Calculated properties

## a single Ru adatom on one layer of pseudomorphic Ni on Cu(100)
DFT (PBEsol) results
remark: the same calculation in r2SCAN+rVV10 missed its lab check on metal adatoms; the adatom is metastable, as it's lower once it enters or rearranges the surface; the added element's arrangement is assumed
adsorption energy from the free atom (negative if bound): -6.433 eV

## single copper adatom on the (0001) surface of ruthenium with quarter-monolayer oxygen coverage
DFT (PBEsol) results
remark: the same calculation in r2SCAN+rVV10 missed its lab check on metal adatoms; the added element's arrangement is assumed
adsorption energy from the free atom (negative if bound): -3.151 eV

## single Cu adatom on 1.5% biaxially tensile-strained W(110)
r²SCAN+rVV10 results
remark: this method missed its lab check on metal adatoms
adsorption energy from the free atom (negative if bound): -3.974 eV

## single Ru adatom on Mo(110) with 0.25 ML Ge substituted into the top layer
DFT (PBEsol) results
remark: the same calculation in r2SCAN+rVV10 missed its lab check on metal adatoms; the added element's arrangement is assumed
adsorption energy from the free atom (negative if bound): -6.468 eV